First-principles data

Formula  Space group  System  Theory  DOS near EF (about ±0.4 eV) [states/eV per atom]
HfTi3N4  R-3m  -  vdW-DF-cx  0.412
Ti2CN  P-3m1  hafnium at the titanium position (HfTi), 12.5% Hf-doped  PBEsol  0.408